TiWN2 (P4/mmm) by DFT (r2SCAN) => CIE L* 95, a* coordinate in CIELAB color space -1, CIELAB yellow-blue coordinate b* 6, metric chroma C*ab 7
Ti5Ru4Zn (P4/mmm) by DFT (r2SCAN) => CIE L* 81, a* coordinate in CIELAB color space 1, CIELAB yellow-blue coordinate b* -1, metric chroma C*ab 1
V2RhGa (I4/mmm) by DFT (r2SCAN) => CIE L* 82, a* coordinate in CIELAB color space 0.00, CIELAB yellow-blue coordinate b* 1, metric chroma C*ab 1
ScZrPd4Ga2 (P-6m2) by DFT (r2SCAN) => CIE L* 69, a* coordinate in CIELAB color space -2, CIELAB yellow-blue coordinate b* -10, metric chroma C*ab 10
LaAgAl3 (I4mm) by DFT (r2SCAN) => CIE L* 81, a* coordinate in CIELAB color space 1, CIELAB yellow-blue coordinate b* 2, metric chroma C*ab 2
Sn4BiSbTe2 (P2/m) by r2SCAN+rVV10 => CIE L* 90, a* coordinate in CIELAB color space -1, CIELAB yellow-blue coordinate b* -3, metric chroma C*ab 3
Sr2MgAg3Bi4 (P-4m2) by r2SCAN+rVV10 => CIE L* 73, a* coordinate in CIELAB color space 0.00, CIELAB yellow-blue coordinate b* -4, metric chroma C*ab 4
Ru2AlP (P4/mmm) by DFT (r2SCAN) => CIE L* 70, a* coordinate in CIELAB color space 2, CIELAB yellow-blue coordinate b* -10, metric chroma C*ab 10
Ta6CrAl (Pm-3) by DFT (r2SCAN) => CIE L* 83, a* coordinate in CIELAB color space 3, CIELAB yellow-blue coordinate b* 4, metric chroma C*ab 5
Ba3Mg9Zn2 (Immm) by DFT (r2SCAN) => CIE L* 84, a* coordinate in CIELAB color space 2, CIELAB yellow-blue coordinate b* 0.00, metric chroma C*ab 3
Cu2AgZn8 (C2/m) by DFT (r2SCAN) => CIE L* 89, a* coordinate in CIELAB color space 1, CIELAB yellow-blue coordinate b* 0.00, metric chroma C*ab 1
V4NiGa (Cmmm) by DFT (r2SCAN) => CIE L* 78, a* coordinate in CIELAB color space 2, CIELAB yellow-blue coordinate b* 0.00, metric chroma C*ab 2